optB86b-vdW run on Ag2CdZrO4 (I-4) (remark: doubtful: it includes the strain energy of another functional's geometry) finished: formation energy per atom = -1.51 eV/atom
HSE06 run on KSr4 (R-3m) finished: formation energy per atom = 0.08 eV/atom
PET-MAD-S 1.6 (machine-learned potential) run on Ba2Cd3AgGe4 (C222) finished: formation energy per atom = -0.43 eV/atom
PBEsol+D3(BJ) run on AgNa2BiBr6 (R3) (remark: doubtful: it includes the strain energy of another functional's geometry) finished: formation energy per atom = -1.18 eV/atom